{"compound": "CdHg4S3Te2", "space_group": "No. 44", "method": "GGA-PBEsol", "bulk modulus [GPa]": 51}
{"compound": "hcp argon", "method": "r²SCAN+D3(BJ)", "electron effective mass [electron masses]": 0.57, "measured": "Ar (solid, Fm-3m): electron mass = 0.5 m_e (from Wannier series of Xe impurity, impurity exciton spectra)"}